Computed values

Within rev-vdW-DF2, solid In(C6H14PSe2)3 (C6H14PSe2 has SMILES CC(C)P(=[Se])([Se-])C(C)C) (molecular solid, P21/c, 4 f.u. per primitive cell, assumed isostructural with the gallium analogue) (remark: this method missed its lab check on differences between like compounds; this functional's sublimation energies depend on the pseudopotentials) is found to have a static energy of sublimation ΔE$_{sub}$, phonons and molecular vibrations excluded of 189.4 kJ/mol, a subl. enthalpy (298 K, ΔE$_{static}$ − 2RT approximation) of 184.4 kJ/mol, a static sublimation energy without molecular relaxation of 225.8 kJ/mol and a molecular relaxation energy (gas-phase minimum minus isolated molecule at its crystal geometry) of -36.4 kJ/mol.
Within r2SCAN-D4//rev-vdW-DF2, solid Al(C4H14BN2)2H (C4H14BN2 has SMILES CN(C)[BH2-]N(C)C) (molecular crystal, space group Pnn2, 2 formula units per primitive cell, an ordered model of a disordered crystal) (remark: the same calculation in rev-vdW-DF2 missed its lab check on differences between like compounds) is found to have a static energy of sublimation ΔE$_{sub}$, phonons and molecular vibrations excluded of 96.0 kJ/mol, a heat of sublimation at 298 K of 92.5 kJ/mol and a change in D4 dispersion energy on sublimation (static, gas minus crystal) of 57.4 kJ/mol.